Simulation summary

At the PBEsol level, KGeF3 in P2_1/m, No. 11 shows a K0 of 14 GPa. According to r2SCAN, Ti3Ir2Pd in P4/mmm has a density of states within about 0.2 eV of the Fermi energy of 1.038 states/eV per atom, a direction-averaged Drude plasma frequency of 4.635 eV, an unscreened plasma energy in the basal plane of 5.019 eV, an intraband plasma frequency ωp (E ∥ c) of 3.752 eV, a bulk resistivity × MFP, directional mean of 8.872 10⁻¹⁶ Ω m² and a resistivity–mean free path product in the basal plane of 7.509 10⁻¹⁶ Ω m². At the BEEF-vdW level, RbCd4P2As in R-3m, No. 166 (ε_biax = +1.5% in the (0001) plane) (remark: without LO-TO splitting) shows a highest optical phonon frequency at Γ of 255 cm^-1. According to PBEsol, Ga5P4Sb in I-4m2 has a K0 of 76 GPa. According to r2SCAN, dimagnesium silicate (Mg2SiO4) in I-42d, No. 122 has an a-axis lattice constant of 6.934 Å, a unit cell dimension c of 6.444 Å, a D_calc of 3.017 g/cc, a mean nearest-neighbour (NN) spacing of 1.732 Å, a d_min(O–first shell) of 1.635 Å and a distance from oxygen to the furthest atom in its first coordination sphere of 1.635 Å. In the lab, Mg2SiO4 (forsterite, Pnma) shows a density of 3.214 g/cm³ (at STP). According to r2SCAN, Al3GaO6 in Pc (+1% uniaxial strain along [010]) has a static dielectric constant of 12.8. According to PET-OMat-S (machine-learned potential), Mn2CoGe in F-43m, No. 216 (ε_biax = -1% in the (001) plane) has a lowest Γ-point phonon frequency excluding acoustic modes (imaginary reported as negative) of 212.5 cm^-1. At the r2SCAN level, Tl2AlH5 in P4/mmm, No. 123 shows a hole effective mass mh* harmonically averaged over directions of 0.399 m₀.